Formula	Symmetry	Method	Remark	Lattice thermal conductivity along the least conductive direction at 300 K (dispersion-corrected r2SCAN+U) [W/(m·K)]	Lattice thermal conductivity anisotropy ratio κ_max/κ_min at 300 K (dispersion-corrected r2SCAN+U)	Average lattice thermal conductivity at 300 K (dispersion-corrected r2SCAN+U) [W/(m·K)]
ScCrCl6	P-31c, no. 163	Boltzmann equation in r2SCAN+U+rVV10	without scattering by spins	0.87	5.48	3.45